W2MoS4Se2 in P-6m2, no. 187 by rev-vdW-DF2 -> formation energy -0.85 eV per atom
HfPd4Al3 in R-3m, no. 166, ε_biax = -1% in the (0001) plane by r2SCAN meta-GGA -> lattice constant a 4.369 Å, lattice constant c 22.00 Å, density 9.385 g/cm³, mean distance to the nearest neighbour 2.632 Å, shortest distance from Hf to its first shell of neighbours 2.751 Å, longest distance from Hf to its first shell of neighbours 2.800 Å
Ti3Cu2Ga3 in P-62m, no. 189 by HSE06 hybrid DFT -> density of states within about 0.2 eV of the Fermi level 0.328 states/eV per atom
ordered Sn0.25Si0.75 in P-4m2, no. 115 by GFN1-xTB (tight binding) -> bulk modulus 80 GPa
Ti4N3 in I4/mmm, no. 139, at p = 10 GPa by LAK -> density of states within about 0.2 eV of the Fermi level 0.514 states/eV per atom
S in P21/c, -3.6% uniaxial strain along [001], other dimensions held by rev-vdW-DF2 -> electron effective mass 0.72 electron masses
In8Al2P8BiSb in Pm by r2SCAN meta-GGA -> volume 26.6 Å³ per atom
Fe4Pt3Ag2 in C2/m, no. 12 by SevenNet-0 (machine-learned potential) (remark: without LO-TO splitting) -> highest zone-center phonon 242 cm⁻¹